DFT results

F1 Li1 (P6₃/mmc, hexagonal) was studied in HSEsol+SOC, where its calculated smallest direct gap equals 9.941 eV. In experiments on F1 Li1 (Fm-3m), the band gap is 14.0 eV (approximate value).